Simulation summary

MoWSTe3 in P3m1, neutral Te monovacancy (site 3 of 3), 24-atom cell, μ_i = μ_i(pure element) by r2SCAN+rVV10 -> defect formation enthalpy ΔH_f 2.90 eV
moganite (silica), (001) slab, 10.3 Å slab by LDA -> EA 4.70 eV; vs experiment: SiO2 (amorphous): electron affinity 0.9 eV (300 K, approximate)
GaZr2(101) slab in I4/mcm, 6.3 Å slab by r²SCAN -> E_vac − E_F 3.62 eV
In4TeSe2S in Pm by PET-OMat-S+D3(BJ) (machine-learned potential) -> atomic volume 30.3 Å^3/atom
L12 ScAl3 in Pm-3m, neutral Sc vacancy, 32-atom cell, Sc-rich by PET-OMAD-S (machine-learned potential) -> defect formation enthalpy ΔH_f 2.54 eV
Al8TiTa in P2/m, substitutional Pb on the Al site (site 1 of 4), substituted fraction x = 1/32 by r2SCAN+SOC -> electronic DOS in a window of about ±0.4 eV centered on the Fermi energy 0.471 states/eV per atom
ZrNi2 in Fd-3m, neutral Zr-on-Ni antisite, 24-atom cell by PBE -> electronic DOS in a window of about ±0.4 eV centered on the Fermi energy 1.028 states/eV per atom
monoclinic calcium carbide-II(010) slab, 8.2 Å slab by PBEsol -> surface formation energy 0.92 J/m^2